Computed values

Q: What does PBEsol on HSE06 geometries give for an N vacancy (charge +1; 0.6 Å into the GaN from the interface; nearest its centre are O at 0.1 Å, Si at 1.8 Å and Ga at 2.1 Å) in a stack of (11̄00) GaN capped with SiO₂ (remark: atoms' shifts narrowly missed their lab check; one small model of the interface; atoms move off their sites)?
A: The O 1s ΔBE due to the defect (initial state, single atom, r = 0.1 Å from the defect centre) is 2.93 eV, the Si 2p ΔBE due to the defect (initial state, single atom, r = 1.8 Å from the defect centre) is 1.33 eV, the mean defect-induced chemical shift of the gallium 2p binding energy (initial state, 2 atoms, lower-valued of 2 environments at 2.1 Å from the defect centre) is 0.85 eV, the initial-state Ga 2p core-electron binding energy shift (ΔCEBE) induced by the defect on one atom lying 2.1 Å from its centre, the higher in value of 2 classes at that radius is 0.92 eV, the change in O 1s binding energy on introducing the defect (initial-state model, single atom, lower in value of 2 kinds of site 2.7 Å from the defect centre) is 0.93 eV and the initial-state O 1s core-electron binding energy shift (ΔCEBE) induced by the defect on one atom lying 2.7 Å from its centre, the higher in value of 2 classes at that radius is 1.01 eV.

Q: What does PBEsol on r2SCAN geometries give for Si on Al's site (3.1 Å into the amorphous Al2O3 from the electrode's outer plane; nearest its centre are Si at 0.0 Å, O at 1.6 Å and O at 1.6 Å) in a stack of W(110)/a-Al₂O₃/W(110) MIM structure with 6.2 added oxygen atoms per nm² (remark: atoms' shifts narrowly missed their lab check; one small model of the interface; the stack has a lower, rebuilt form; includes a wider rearrangement of the stack)?
A: The initial-state O 1s BE shift due to the defect for the atom with the 3rd highest of 3 distinct values 1.6 Å from its center is 0.02 eV, the change in O 1s binding energy on introducing the defect (initial-state model, single-atom value, 2nd highest among 3 kinds of site 1.6 Å from the defect centre) is 0.45 eV, the defect-induced ΔEB(O 1s) (initial state, one atom 1.6 Å from the defect center, highest of 3 distinct values there) is 0.86 eV, the O 1s ΔBE due to the defect (initial state, single atom, r = 1.7 Å from the defect centre) is 0.72 eV, the change in Al 2p binding energy on introducing the defect (initial-state model, single atom, lower in value of 2 kinds of site 3.0 Å from the defect centre) is 0.31 eV and the initial-state Al 2p core-electron binding energy shift (ΔCEBE) induced by the defect on one atom lying 3.0 Å from its centre, the higher in value of 2 classes at that radius is 0.39 eV.

Q: What does PBEsol on HSE06 geometries give for an O vacancy (charge 0; 3.0 Å into the amorphous SiO2 from the interface; nearest its centre are Si at 1.4 Å, Si at 1.4 Å and O at 2.3 Å) in a stack of amorphous SiO₂ with an orthorhombic Hf₀.₅Zr₀.₅O₂(100) overlayer (remark: atoms' shifts narrowly missed their lab check; one small model of the interface; the alloy is an ordered stand-in)?
A: The O 1s ΔBE due to the defect (initial state, single atom, r = 2.7 Å from the defect centre) is -0.16 eV, the Si 2p ΔBE due to the defect (initial state, single atom, r = 3.1 Å from the defect centre) is 0.08 eV, the O 1s ΔBE due to the defect (initial state, single atom, r = 3.1 Å from the defect centre) is 0.00 eV, the O 1s ΔBE due to the defect (initial state, single atom, r = 3.3 Å from the defect centre) is 0.00 eV, the defect-induced O 1s XPS binding energy shift in the initial-state approximation, averaged over 3 atoms located 3.4 Å from the center of the defect is 0.01 eV and the Si 2p ΔBE due to the defect (initial state, single atom, r = 3.4 Å from the defect centre) is -0.02 eV.

Task: estimate the PBEsol on HSE06+D3(BJ) geometries result for Cl on S's site with added H (charge +2; 0.6 Å into the monolayer MoS2 from the interface; nearest its centre are Cl at 1.5 Å, H at 1.5 Å and O at 1.9 Å) in a stack of a-HfO₂/ML-MoS₂ (remark: atoms' shifts narrowly missed their lab check; one small model of the interface).
Answer: O 1s ΔBE due to the defect (initial state, single atom, r = 1.9 Å from the defect centre) 1.73 eV, S 2p ΔBE due to the defect (initial state, single atom, r = 2.2 Å from the defect centre) 0.64 eV, Mo 3d ΔBE due to the defect (initial state, single atom, r = 2.7 Å from the defect centre) 0.69 eV, S 2p ΔBE due to the defect (initial state, single atom, r = 2.8 Å from the defect centre) 0.46 eV, S 2p ΔBE due to the defect (initial state, single atom, r = 3.1 Å from the defect centre) 0.45 eV and Hf 4f ΔBE due to the defect (initial state, single atom, r = 3.2 Å from the defect centre) 0.55 eV

Task: estimate the PBEsol on r2SCAN geometries result for La on Ti's site (0.5 Å outside the electrode's outer plane; nearest its centre are La at 0.0 Å, O at 2.4 Å and C at 2.6 Å) in a stack of monoclinic HfO₂(001) film with Ti₃AlC(001) top and bottom electrodes (remark: atoms' shifts narrowly missed their lab check; one small model of the interface; atoms move off their sites; the stack's own moments are left out).
Answer: O 1s ΔBE due to the defect (initial state, single atom, r = 2.4 Å from the defect centre) -0.32 eV, C 1s ΔBE due to the defect (initial state, single atom, r = 2.6 Å from the defect centre) -0.11 eV, Al 2p ΔBE due to the defect (initial state, single atom, r = 2.9 Å from the defect centre) -0.05 eV, O 1s ΔBE due to the defect (initial state, single atom, r = 2.9 Å from the defect centre) -0.10 eV, change in Al 2p binding energy on introducing the defect (initial-state model, single atom, lower in value of 2 kinds of site 3.0 Å from the defect centre) -0.18 eV and initial-state Al 2p core-electron binding energy shift (ΔCEBE) induced by the defect on one atom lying 3.0 Å from its centre, the higher in value of 2 classes at that radius 0.02 eV

Task: estimate the PBEsol on HSE06 geometries result for an O vacancy (charge +2; 3.0 Å into the amorphous Al2O3 from the interface at the Ga face (0001) of Al0.25Ga0.75N; nearest its centre are O at 2.0 Å, Al at 2.1 Å and O at 2.3 Å) in a stack of (0001) Al₀.₂₅Ga₀.₇₅N capped with Al₂O₃ (remark: atoms' shifts narrowly missed their lab check; one small model of the interface; the glass has partly ordered).
Answer: initial-state O 1s core-electron binding energy shift (ΔCEBE) induced by the defect on one atom lying 2.8 Å from its centre, the higher in value of 2 classes at that radius 1.15 eV, change in O 1s binding energy on introducing the defect (initial-state model, single atom, lower in value of 2 kinds of site 2.9 Å from the defect centre) 0.60 eV, initial-state O 1s core-electron binding energy shift (ΔCEBE) induced by the defect on one atom lying 2.9 Å from its centre, the higher in value of 2 classes at that radius 0.70 eV, Al 2p ΔBE due to the defect (initial state, single atom, r = 3.0 Å from the defect centre) 0.79 eV and Al 2p ΔBE due to the defect (initial state, single atom, r = 3.2 Å from the defect centre) 1.00 eV

Q: What does PBEsol on HSE06 geometries give for an O vacancy with added 2 F (charge 0; 1.3 Å into the amorphous InGaZn4O7 from the interface; nearest its centre are F at 0.9 Å, F at 1.5 Å and Zn at 1.8 Å) in a stack of amorphous HfO2 on amorphous InGaZn4O7 (remark: atoms' shifts narrowly missed their lab check; one small model of the interface)?
A: The change in O 1s binding energy on introducing the defect (initial-state model, single atom, lower in value of 2 kinds of site 3.1 Å from the defect centre) is 0.14 eV, the initial-state O 1s core-electron binding energy shift (ΔCEBE) induced by the defect on one atom lying 3.1 Å from its centre, the higher in value of 2 classes at that radius is 0.23 eV, the change in O 1s binding energy on introducing the defect (initial-state model, single atom, lower in value of 2 kinds of site 3.2 Å from the defect centre) is -0.32 eV, the initial-state O 1s core-electron binding energy shift (ΔCEBE) induced by the defect on one atom lying 3.2 Å from its centre, the higher in value of 2 classes at that radius is 0.01 eV, the O 1s ΔBE due to the defect (initial state, single atom, r = 3.3 Å from the defect centre) is 0.04 eV and the Zn 2p ΔBE due to the defect (initial state, single atom, r = 3.5 Å from the defect centre) is -0.44 eV.

Task: estimate the PBEsol on HSE06 geometries result for an O vacancy (charge -2; 5.9 Å into the monoclinic HfO2 from the interface; nearest its centre are Hf at 1.8 Å, Hf at 1.9 Å and Hf at 2.0 Å) in a stack of (001)-oriented monoclinic HfO₂ on amorphous SiO₂ (remark: atoms' shifts narrowly missed their lab check; one small model of the interface).
Answer: O 1s ΔBE due to the defect (initial state, single atom, r = 3.6 Å from the defect centre) -0.40 eV, change in Hf 4f binding energy on introducing the defect (initial-state model, single atom, lower in value of 2 kinds of site 3.6 Å from the defect centre) -0.65 eV and initial-state Hf 4f core-electron binding energy shift (ΔCEBE) induced by the defect on one atom lying 3.6 Å from its centre, the higher in value of 2 classes at that radius -0.24 eV